Calculated properties

Formula, Case, Method, Remark, ⁶⁷Zn quadrupolar coupling constant C_Q [MHz], η (EFG)
amorphous InGaZnO4 of low density (4.75 g/cm³), "Zn atom (bonded to 4 O; 2.90 Å from the defect) at interstitial H (charge +1; as a hydroxyl; nearest metals Zn at 2.4 Å, In at 2.5 Å, Zn at 2.8 Å, Zn at 2.9 Å and Ga at 3.2 Å)", r2SCAN, such values missed their lab check; a learned potential made the glass; includes a lasting rearrangement of the glass, -19.7, 0.82